First-principles data

r2SCAN+rVV10 predicts that butyltrihydroxysilane adsorbed on clean Ru(0001) surface (in-plane cell area 1.01 nm²) has a shortest distance from the molecule's O to the surface's Ru of 2.26 angstrom and a net QTAIM (Bader) charge of the adsorbed species of -0.01 e.